the reaction Al(CH3)Cl2* → AlCl2* + CH3* on Mo(111) by optB88-vdW//rev-vdW-DF2 (remark: the same calculation in rev-vdW-DF2 missed its lab check) → activation barrier from the adsorbed reactant 0.59 eV, energy of the transition state relative to the gas-phase reactant -2.83 eV
reaction Sc(N(CH3)2)3* → Sc(N(CH3)2)2* + N(CH3)2* on Al/Sc-terminated Al3Sc(111) by rev-vdW-DF2 (remark: this method missed its lab check) → activation barrier from the adsorbed reactant 0.74 eV, energy of the transition state relative to the gas-phase reactant -2.01 eV
cyclo[CH(SiI)CHCHCHCH]* → cyclo[CH(Si)CHCHCHCH]* + I* on Si-terminated PtSi(011) (b < a < c) by r2SCAN+rVV10//rev-vdW-DF2 (remark: the same calculation in rev-vdW-DF2 missed its lab check; the saddle has no imaginary mode on a rigid slab) → activation barrier from the adsorbed reactant 0.49 eV
reaction Nb(N(CH3)2)5* → Nb(CH3NCH2)(N(CH3)2)4* + H* on Si-terminated NbSi2(10-12) by optB88-vdW//rev-vdW-DF2 (remark: the same calculation in rev-vdW-DF2 missed its lab check) → activation barrier from the adsorbed reactant 0.35 eV, energy of the transition state relative to the gas-phase reactant -0.83 eV
reaction I2* → 2 I* on Si-terminated CoSi2(111) by rev-vdW-DF2 (remark: this method missed its lab check; the path may rise further; only an estimate, as no saddle converged) → activation barrier from the adsorbed reactant 0.01 eV, energy of the transition state relative to the gas-phase reactant -1.11 eV
reaction AlH(N(CH3)3)* → Al(N(CH3)3)* + H* on Al-terminated θ-CuAl2(001) by optB88-vdW//rev-vdW-DF2 (remark: the same calculation in rev-vdW-DF2 missed its lab check; the surface itself rearranges) → activation barrier from the adsorbed reactant 0.26 eV
reaction Ru(cymene)(chd)* → Ru(cyclo[CH2CHCHCHCHCH])(cymene)* + H* on Ru(0001), chd: 1,3-cyclohexadiene, cymene: p-cymene by r2SCAN+rVV10//rev-vdW-DF2 (remark: the same calculation in rev-vdW-DF2 missed its lab check) → activation barrier from the adsorbed reactant 0.90 eV, energy of the transition state relative to the gas-phase reactant -1.44 eV
reaction Mo(N(CH3)2)* → Mo* + N(CH3)2* on Si-terminated tetragonal MoSi2(112) by RPBE//rev-vdW-DF2 (remark: the saddle has no imaginary mode on a rigid slab; the barrier may be too low, as DFT didn't follow the whole path) → activation barrier from the adsorbed reactant 1.01 eV
NH3* dissociation to NH2* and H* on Ir(111) with 1.9 preadsorbed methylcyclopentadienyl groups per nm², slab cell with a surface area of 1.61 nm² by RPBE//rev-vdW-DF2 → activation barrier from the adsorbed reactant 1.09 eV, reverse activation barrier from the separately adsorbed products 0.76 eV
cleavage of cyclo[CH(SiCl3)CHCHCHCH]* to C5H5* and SiCl3* over Si-terminated RhSi(011) (MnP-type cell with b < a < c) by r2SCAN+rVV10//rev-vdW-DF2 (remark: the same calculation in rev-vdW-DF2 missed its lab check) → activation barrier from the adsorbed reactant 1.97 eV, energy of the transition state relative to the gas-phase reactant 0.01 eV
MoO2(NH3)* → MoO2(NH2)* + H* on the Mo/N-terminated β-Mo2N(001) surface by RPBE//rev-vdW-DF2 → activation barrier from the adsorbed reactant 1.53 eV
Cl atom transfer from adsorbed SiHCl2 to the Si-terminated C54-TiSi2(111) surface, leaving SiHCl* by r2SCAN+rVV10//rev-vdW-DF2 (remark: the same calculation in rev-vdW-DF2 missed its lab check) → activation barrier from the adsorbed reactant 0.20 eV